Simulation summary

r²SCAN gives the (1 0 0) surface plane of Pb₅S₃SeTe in Imm2, #44 (8.5 Å film) a computed bandgap energy of 0.88 eV.
HSE predicts that the (0 0 1) surface plane of MgCu₄P₂ in P4₂/mnm, #136 (5.6 Å film) has a computed bandgap energy of 0.00 eV.
HSE gives the (1 0 0) surface plane of InGa₄As₂Sb₃ in I4̄m2, #119 (8.5 Å film) a computed bandgap energy of 0.92 eV.
HSE gives MoNiB₂ in Pnma, #62 a computed bandgap energy of 0.00 eV.
HSE predicts that the (1 0 0) surface plane of Na₂LiPSe₄ in I4̄, #82 (14.2 Å film) has a computed bandgap energy of 2.54 eV.
GGA-PBEsol predicts that the (1 0 0) surface plane of Ti₅MoCu₂ in I4/mmm, #139 (8.9 Å film) has a computed bandgap energy of 0.00 eV.
HSE predicts that a (101̄0)-oriented film of Co₃AuSn₂ (about 11 Å thick (on the ordered crystal's own axes)) has a computed bandgap energy of 0.00 eV.
HSE06+D3(BJ) predicts that a nanosheet of Hf₃TiS₃Se₅ in Pm, #6 (1 layer) has a computed bandgap energy of 1.01 eV.
HSEsol predicts that the (110) surface of RuCoGaGe in F-43m (4.2 Å film) has a computed bandgap energy of 0.00 eV.
PBEsol+DMFT gives a (100)-oriented film of Sr₂NiO₃Cl (about 8 Å thick, with Mn for the outermost Ni) a computed bandgap energy of 0.81 eV.
HISS predicts that Ba₃NF₃ in P2₁/m, #11 has a computed bandgap energy of 2.62 eV.
PBEsol+SOC gives UBN in Cmcm a computed bandgap energy of 0.00 eV.
HSE12s gives the (100) surface of PdAu2Sn6 in C2/m (15.1 Å film) a computed bandgap energy of 0.00 eV.
r²SCAN predicts that the (100) surface of Pd2Au6Al in C2/m (21.1 Å film) has a computed bandgap energy of 0.00 eV.
HSE predicts that CdZn₂S₃ in P31m, #157 has a computed bandgap energy of 2.77 eV.
GGA-PBEsol predicts that LaBiPbSnO6 in R3 has a computed bandgap energy of 1.90 eV.
HSE12s gives the (0 1 0) surface plane of Rb₂Na₃Br₅ in C2/m, #12 (8.9 Å film) a computed bandgap energy of 4.66 eV.
HSE gives the (1 1 0) surface plane of MgHfZn₂ in Fm3̄m, #225 (4.6 Å film) a computed bandgap energy of 0.00 eV.
HSE predicts that RuCuPt₃Al₂ in I4mm, #107 has a computed bandgap energy of 0.00 eV.
HSE gives the (1 0 1) surface plane of Y₅Sn₃ in I4/mcm, #140 (10.8 Å film) a computed bandgap energy of 0.00 eV.
vdW-DF2 gives TiV₃Ru₈Ni₄ in I4/mmm, #139 a computed bandgap energy of 0.00 eV.
r²SCAN predicts that Ti₃Mo₂Zn in P4/mmm, #123 has a computed bandgap energy of 0.00 eV.
HSE gives a (100)-oriented film of MgPtIn (about 14 Å thick, with Sn for the outermost In) a computed bandgap energy of 0.00 eV.
BLYP predicts that the (1 1 0) surface plane of MgZnS₂ in I4̄2d, #122 (5.9 Å film) has a computed bandgap energy of 3.04 eV.
r²SCAN gives TaMn₄Cr in Amm2, #38 (remark: doubtful) a computed bandgap energy of 0.00 eV.
GGA-PBEsol predicts that a (101) film of Nb5Ga3 (about 11 Å thick, with W for the outermost Nb) has a computed bandgap energy of 0.00 eV.
HSEsol gives the (0001) surface plane of MgNi₂Cu₃ in R3̄m, #166 (6.3 Å film) a computed bandgap energy of 0.00 eV.
HSE predicts that a (101)-oriented film of EuAgSeF (about 11 Å thick, with Te for the outermost Se) (remark: doubtful) has a computed bandgap energy of 0.62 eV.
GGA-PBEsol gives the (1 0 0) surface plane of Ti₅Pd in Cmmm, #65 (6.6 Å film) a computed bandgap energy of 0.00 eV.
HSE predicts that the (10-10) surface of TaNbN in P-3m1 (10.7 Å film) has a computed bandgap energy of 0.00 eV.
HISS gives the (0001) surface of MnFe2Ni2 in R-3m (12.0 Å film) a computed bandgap energy of 0.00 eV.
HSE gives Mo₂Zn in P3̄m1, #164 a computed bandgap energy of 0.00 eV.